DFT results

LDA run on AlInSe5 [Cc] (remark: doubtful: it includes the strain energy of another functional's geometry) finished: enthalpy of mixing ΔH_mix from the Cc end members In2Se5 and Al2Se5 = 4.488 meV atom⁻¹